Computed values

Crystal; Symmetry; System; Functional; Result
Mg3ZnS3Se; Pmm2; -3% biaxial strain in the (001) plane, other dimensions held; PET-MAD-S 1.6 (machine-learned potential); "strain energy Es 17.15 meV atom⁻¹; average in-plane normal stress (+ tensile, − compressive) -4.287 GPa"
CuAu-ordered GaAs0.5Sb0.5; -; (001) in-plane biaxial strain of -2.4%; GGA-PBEsol; lowest optical-branch frequency at the BZ center (negative for an imaginary mode) 55.41 cm^-1